Simulation summary

HSE06 on r2SCAN geometries run on non-crystalline In–Ga–Zn oxide with [In]:[Ga]:[Zn] = 2:1:1, In atom (bonded to 6 O; 2.65 Å from the defect) at an O vacancy (charge +2; the missing O was bonded to 2 In and 2 Zn; nearest metals Zn at 2.2 Å, Zn at 2.4 Å, In at 2.5 Å, In at 2.7 Å and Ga at 2.9 Å) (remark: such values missed their lab check, which had only other elements; a learned potential made the glass; includes a lasting rearrangement of the glass) finished: C_Q (e²qQ/h) of ¹¹⁵In = 337 MHz
rev-vdW-DF2 run on surface decomposition of AlClI2* to AlI2* + Cl* on the Al termination of Al3Ti(110) finished: Al-Cl bond length in the transition state (breaking bond) = 3.13 Å, ν_imag of the transition state (magnitude, slab frozen) = 64 cm⁻¹, net QTAIM charge on the adsorbate in the transition state = -1.44 e, ZPE difference between transition state and initial state = -0.01 eV
r2SCAN+rVV10 run on β-Si3N4(0001) with NH2 and NH coverages of 6.0 and 6.0 nm⁻², band of the twist of NH2 bonded to two Si (mixed with the Mo-N stretch of N bonded to Mo and Si; one mode per cell) at the reacting site before the step N-MoF5* + NH3 → N-MoF4(NH2)* + HF (earlier: MoF6 binds at N-H and loses F as HF; one surface proton had also moved), supercell cross-section 1.5 nm² finished: participation of the named motion in the band = 58 %
transition-state theory on r2SCAN+rVV10 (no better than guessing on published processes) run on pair of bare Mo(110) and, as its reference, amorphous SiO2 with 4.1 OH/nm², initial uptake of tricarbonyl(cycloheptatriene)molybdenum after the inhibitor aniline (100 Pa; a full layer wherever it stays), precursor pressure at the surface 10 Pa (remark: this method missed its lab check on sticking probabilities; first steps on ideal surfaces, not a film's selectivity; one patch of a glass that a learned potential made; the limits are for a further step that takes 1 s or no time; the slab has a lower form; this approach missed its lab check on selectivity; uptake on Mo(110) is rough; uptake on SiO2 may be too low) finished: lower estimate of log10 of the relative uptake rate, Mo(110) vs. SiO2, at T = 250 °C = -13.2, lower estimate of log10 of the relative uptake rate, Mo(110) vs. SiO2, at T = 350 °C = -11.8, orders of magnitude by which uptake on Mo(110) is faster than on SiO2 at 250 °C, upper limit = -10.5, orders of magnitude by which uptake on Mo(110) is faster than on SiO2 at 350 °C, upper limit = -7.5